## monoclinic CdO7P2Zn (C2)
MACE-MPA-0+D3(BJ) (machine-learned potential) results
remark: doubtful: the cell and its end members may not have kept one structure
E_mix (ref. Zn2P2O7 and Cd2P2O7, both C2/m): 3.794 meV/atom